Simulation summary

With DFT (PBEsol), we obtain for Cl migration along the Σ9 (221)[1-10] symmetric tilt GB of bcc Mo (remark: the same calculation in r2SCAN missed its lab check) a segregation energy from its most stable site in bulk Mo (negative if bound) of -2.07 eV.
Calculations on Sn diffusion along the coincident-site Mo(110)/TiN(111) heterointerface (Ti-terminated TiN) (14:13 heterointerface supercell, azimuthal angle 0.8°, misfit strain of 0.2% and -2.7% accommodated in TiN) with DFT (PBEsol) (remark: the same calculation in r2SCAN missed its lab check; an idealized interface) yield a segregation energy from its most stable site in bulk Mo (negative if bound) of -0.74 eV.
Calculations on Cl diffusion along the coincidence interface of Mo(110) with N-terminated wurtzite AlN(000-1) (matched at 6:5 surface cells, rotated by 19.5°, AlN strained by 1.4% and -0.6%) with RPBE (remark: the same calculation in r2SCAN missed its lab check; an idealized interface) yield a segregation energy from its most stable site in bulk Mo (negative if bound) of -2.62 eV.
With DFT (r2SCAN), we obtain for N interface diffusion at the Mo(110) ∥ β-Si3N4(0001) CSL interface (15:2 heterointerface supercell, azimuthal angle 19.5°, misfit strain of 3.6% and 1.5% accommodated in Si3N4) (remark: this method missed its lab check; an idealized interface) a segregation energy from its most stable site in bulk Mo (negative if bound) of -2.03 eV.